First-principles data

compound & space group & case & theory & remark & result \\
\hline
gas-phase silylation reaction NbBr$_{5}$ + SiH$_{2}$Cl$_{2}$ → Nb(SiHCl$_{2}$)Br$_{4}$ + HBr & - & - & transition-state theory with Eckart tunneling on PBE0-D3(BJ)//ωB97X-D3(BJ) & not checked against measurements & log10 of the rate constant in cm³ molecule⁻¹ s⁻¹ (100 °C, high-pressure limit) -29.7; log10 of the rate constant in cm³ molecule⁻¹ s⁻¹ (200 °C, high-pressure limit) -26.6; log10 of the rate constant in cm³ molecule⁻¹ s⁻¹ (300 °C, high-pressure limit) -24.6; log10 of the rate constant in cm³ molecule⁻¹ s⁻¹ (400 °C, high-pressure limit) -23.1 \\
first intermediate in the aqueous cleavage of the Si-Ge bond of SiH3-GeH3 (a cluster model of SiGe) by F⁻ with NH4⁺ & - & 3 further explicit waters, etchant at 1 mol/L, its parts already together, associative path; at this point: adduct & ωB97M-V/SMD//B3LYP-D4 & - & Si-Ge Wiberg bond order (bond to the leaving group) 0.77; intrinsic atomic orbital charge on the central Si 0.72 e; intrinsic atomic orbital charge on the leaving Ge 0.01 e; Si-F Wiberg bond order (new bond) 0.33 \\
a-Ga$_{2}$O$_{3}$ & - & O atom (neighbours Ga at 1.83 Å (which has 4 O), Ga at 1.85 Å (4 O), Ga at 1.86 Å (5 O); 2.79 Å from the defect) at an O vacancy (charge +2; the missing O was bonded to 2 Ga; nearest metals Ga at 2.5 Å, Ga at 2.9 Å, Ga at 3.2 Å, Ga at 3.4 Å and Ga at 3.6 Å) & r2SCAN meta-GGA & not checked against measurements; a learned potential made the glass; includes a lasting rearrangement of the glass; without the cell's charged background, about 0.2 eV higher per unit of positive charge; with the core hole its sign may differ & initial-state O 1s binding-energy shift (relative to its element's mean in the defect-free film) 0.92 eV; initial-state O 1s binding-energy shift (relative to the same atom without the defect) 0.87 eV \\
polar o-HfO$_{2}$ co-doped on the cation sublattice with Y (3.12%) and V (3.12%) & - & no applied stress, one SQS realization with cell contents Hf$_{30}$YVO$_{64}$ & r2SCAN+rVV10 & - & mean Bader charge of Y 2.25 e; mean Bader charge of Hf 2.73 e; mean Bader charge of V 2.36 e; mean Bader charge of O -1.35 e \\
GaN(10-10), with one F on each top Ga and one H on each top N & - & recoil ejection of F from the surface, kick along the outward normal to the F atom, which has 1 F-Ga bond to the surface and is outermost, 0.99 nm² cell at 0 K & RPBE on r2SCAN geometries & not checked against measurements & frozen-atom removal energy (to take neutral F far away with every atom frozen) 5.40 eV \\
tetragonal Ti$_{2}$N (titanium nitride) & P4$_{2}$/mnm & S diffusing interstitially, kick-out configuration with S in place of N at the energy minimum, taken at the highest saddle for 3D migration, with 6 Ti and 1 N around S and host N away from the lattice positions & r2SCAN meta-GGA & - & vibrational energy ħω of S in the fixed host (lowest of three modes) 38 meV; vibrational energy ħω of S in the fixed host (middle of three modes) 43 meV; vibrational energy ħω of S in the fixed host (highest of three modes) 66 meV \\
surface dissociation step AlH$_{2}$* + * → AlH* + H* on Al/Ru-terminated RuAl(110) & - & - & r2SCAN+rVV10//rev-vdW-DF2 & the same calculation in rev-vdW-DF2 missed its lab check; the slab's lower magnetic state isn't used & activation barrier from the adsorbed reactant 0.06 eV \\
hydroxylated α-Al$_{2}$O$_{3}$(0001) (15.3 bridging OH nm⁻²) & - & reaction O-H* + InEt3 → O-InEt2* + C2H6 (first ligand exchange), cell area 1.37 nm² & r2SCAN+rVV10 & not checked against measurements & adsorption energy before reaction (negative if bound) -1.43 eV; reaction energy (from the separated reactants to the separated products) -1.84 eV; reaction energy (from the separated reactants to the adsorbed products, before desorption) -2.15 eV; desorption energy of the gaseous product 0.32 eV \\
w-ZnO with 2.08% Se on the anion sublattice & - & unstressed, Zn$_{48}$O$_{47}$Se simulation cell, polarization switching of 48 f.u. along the lowest unconstrained path identified & HSE06 on r2SCAN+rVV10 geometries & not checked against measurements & switching barrier 50.7 meV per formula unit \\
Y/F co-substituted polar orthorhombic Hf$_{0.5}$Zr$_{0.5}$O$_{2}$, Y at 12.5% of the cation sublattice and F at 6.25% of the anion sublattice & - & no applied stress, one SQS realization with cell contents Hf$_{14}$Zr$_{14}$Y$_{4}$O$_{60}$F$_{4}$ & r2SCAN meta-GGA & not checked against measurements & mean optical permittivity 4.62 \\
TiAl3 & I4/mmm & He trapped at a vacancy of Ti, He next to 12 Al & r2SCAN meta-GGA & rough, from a coarse k-mesh & relaxation volume 0.9 Å³ \\
B20 CoSi(001) / 7 atomic planes of N-terminated rock-salt TaN(111) / B20 CoSi(001) junction & - & layers named in order from the bottom, domain matching 5:12:5 in surface cells, strain within 2.7%, close-packed rows offset in azimuth by 7° then 7° relative to the preceding layer & DFT (PBEsol) & the same calculation in r2SCAN missed its lab check; an idealized interface; a layer is distorted or partly rebuilt; counted to the lower form of the bare face & work of adhesion (between the lower CoSi and the TaN) 1.19 J/m²; work of adhesion (between the TaN and the upper CoSi) 1.33 J/m² \\
Si & - & Bi at a substitutional site adjacent to Te at a substitutional site (BiSi–TeSi), total magnetic moment 1 μB for q = +2 and 0 μB for q = +1 & r2SCAN meta-GGA & one charge is never the lowest (negative U); it has rearranged away from the named sites; the pair isn't bound at some charges; one charge would lose its carrier to a band; such barriers missed their lab check, and real ones can be far lower & classical capture barrier from the configuration-coordinate curves (hole capture at charge +1) 0.17 eV \\
MoP & P-6m2 & free-standing 3.02 nm thick (0001) film, 19 atomic layers, both faces Mo-terminated, with 5.5 F atoms/nm² adsorbed in an ordered layer on the top face, 300 K, current along [11-20], by projection on atomic spheres & r2SCAN meta-GGA & - & share of the ballistic conductance (on the adsorbed F) 0.6 %; share of the ballistic conductance (layer 1 from the top, Mo) 16.5 %; share of the ballistic conductance (layer 2 from the top, P) 0.4 %; share of the ballistic conductance (layer 3 from the top, Mo) 10.2 %; share of the ballistic conductance (layer 4 from the top, P) 0.4 %; share of the ballistic conductance (layer 5 from the top, Mo) 8.7 % \\
reaction W(C$_{2}$H$_{5}$)Cl$_{5}$* + H* → WCl$_{5}$* + C$_{2}$H$_{6}$* on the W(110) surface & - & - & optB88-vdW//rev-vdW-DF2 & the same calculation in rev-vdW-DF2 missed its lab check; only an estimate, as no saddle converged & activation barrier from the separately adsorbed reactants 0.15 eV \\
gaseous AlMe2(OH) & - & name: hydroxodimethylaluminium & binary-encounter-Bethe (BEB) theory on G0W0 levels//ωB97X-D3(BJ) & not checked against measurements & electron-impact ionization rate coefficient (Maxwellian electrons, kT = 2 eV) 2.1e-16 m³/s; electron-impact ionization rate coefficient (Maxwellian electrons, kT = 3 eV) 2e-15 m³/s; electron-impact ionization rate coefficient (Maxwellian electrons, kT = 5 eV) 1.4e-14 m³/s; electron-impact ionization rate coefficient (Maxwellian electrons, kT = 10 eV) 7.8e-14 m³/s \\
cubic Mo$_{3}$Al intermetallic & Pm$\bar{3}$n & B at a vacancy trap on the Al sublattice, B coordination: 12 Mo, incl. E$_{f}$(V_Al) vs. elemental Al, B source: B$_{2}$H$_{6}$, H$_{2}$ released & RPBE on rescaled r2SCAN geometries & not checked against measurements & solution energy (without zero-point energy) 1.90 eV; solution energy (with zero-point energy from r2SCAN) 1.52 eV \\
Al$_{2}$O$_{3}$/GaN(0001) & - & N atom (bonded to 3 Ga at 1.84 to 1.85 Å; 2.1 Å from the defect's centre; 6.2 Å into the GaN from the interface at the N face (000-1) of GaN) at a Ga vacancy (charge -3; 6.1 Å into the GaN from the interface at the Ga face (0001) of GaN) in a stack & r2SCAN ΔSCF on HSE06 geometries & atoms' shifts narrowly missed their lab check; one small model of the interface; the glass has partly ordered & core-level N 1s binding-energy shift (relative to the mean line inside the GaN without the defect) -2.51 eV \\
Co2Si & Pnma & randomly placed Si atoms on Co sites, 12.0 per 100 lattice sites, or 18% of the Co sites, begun with parallel moments & DFT (PBEsol) & a cell changed shape, which a film might not allow & root-mean-square displacement of the atoms from their lattice sites 0.29 Å; largest principal strain against the perfect crystal at equal volume (in any cell, uncertain by up to 2 points) 3.0 % \\
C diffusion in bulk Cu & - & - & r2SCAN+rVV10 & the same calculation in r2SCAN missed its lab check & migration barrier of the interstitial C 1.18 eV \\
bare tetragonal SrTiO3(001), SrO-ended & - & ordered monolayer of the amine C10H6F17N (R-NH2 → RNH2*, R = 1H,1H,2H,2H-perfluorodecyl), molecules packed at 2.2 per nm², 2 to a cell & optB88-vdW on rev-vdW-DF2 geometries & this kind of calculation missed its lab check; such changes were mostly too negative & change in work function on coating (the step in the vacuum level, with no band bending) -0.25 eV \\
oxygen vacancy with incorporated nitrogen near the interface between amorphous SiO$_{2}$ and the amorphous InGaZnO$_{4}$ beneath it & - & a-InGaZnO$_{4}$ side of interface 2, d = 6.3 Å & r2SCAN meta-GGA & one site in one model; an unsure charge correction; a lower structure may be missing; not checked against measurements & binding energy (positive if bound) relative to a free N atom (Fermi level at the CBM of amorphous InGaZnO4) 2.82 eV \\
Ru(0001) with one hcp-bound O atom per four top-layer Ru atoms (2×2 periodicity) & - & surface Ru atom (bonded to O and 9 Ru, and to S of the adsorbate; 1.1 Å below the adsorbate-free surface's top heavy atom; one of 3 alike) beside adsorbed atomic S, at a coverage of 0.99/nm² & r2SCAN on r2SCAN+rVV10 geometries & - & Bader charge of Ru (ground state) 0.32 e; Bader charge of Ru (with the core hole, counting its charge) -0.02 e \\
NbC & Fm-3m & Cl migration by the interstitial mechanism, at rest Cl takes a site of C and pushes that atom out & r2SCAN + harmonic transition-state theory & not checked against measurements; the small cell strains the interstitial, raising its energy; the small cell strains the saddle, raising its energy; a lower path may have been missed; most of the impurity would be trapped at vacancies, so a measured diffusivity would be lower; reaching this path from the most stable site may cost more & log10 of the diffusivity in m²/s (100 °C) -64.4; log10 of the diffusivity in m²/s (400 °C) -39.3; log10 of the diffusivity in m²/s (800 °C) -27.7; activation energy of diffusion (Arrhenius slope at 400 °C) 4.16 eV; log10 of the diffusion prefactor D0 in m²/s (400 °C) -8.2 \\